Compound; Space group; Case; Method; ⁶⁹Ga nuclear quadrupole coupling eQV_zz/h [MHz]; Nuclear quadrupole coupling asymmetry η; N↑ − N↓ in the atom's Voronoi cell [electrons]; s-orbital spin population in the atom's PAW sphere [electrons]; Site-projected net spin of p character (PAW sphere) [electrons]; Atomic d spin population ρ_d (PAW sphere) [electrons]
wurtzite GaN; P63mc; Mo on Ga's site, charge +2, spin 1/2, about Cs symmetry, nucleus: Ga with 4 N at 1.92 to 2.01 Å, 3.26 Å from the atom with the most spin, mean of 2 alike; HSE06; 25.5; 0.24; 0.010; 0.004; 0.007; 0.001